Crystal, Space group, System, Method, Remark, Result
Ge3Si, Pmm2, "(010) facet, 6.5 Å film with H-terminated surfaces", HSE06, -, ionization potential 4.83 eV
YSc2PtGa3Ge2, Amm2, "(010) surface, 17.8 Å film", HSE06, doubtful: it includes the strain energy of another functional's geometry, surface energy 0.88 J/m²
Rb4OBr2, I4/mmm, "(100) facet, d_slab = 5.4 Å", PBEsol, -, surface energy 0.13 J/m²
HfZr3In4N8, I4mm, -, PET-MAD-S 1.6 (machine-learned potential), -, volume 12.4 Å³ per atom
BaMgAu, P4/nmm, "(101) facet, d_slab = 11.9 Å", HSEsol, -, work function 3.33 eV
MgCrPd6, Pmmm, "V substituting for Cr, 1 in 4", PBEsol, -, density of states within about 0.4 eV of the Fermi level 0.941 states/eV per atom; spin polarisation near the Fermi level 6.14 %; largest spin moment on one atom 2.765 μB
Tl2ZrF6, P-3m1, "(10-10) facet, d_slab = 10.5 Å", AM05, -, ionization potential 7.27 eV
Mg3Pb4Se7, C2/m, "neutral H interstitial defect, 42-atom supercell, elemental reference states", PET-OMAD-S (machine-learned potential), -, formation energy 1.24 eV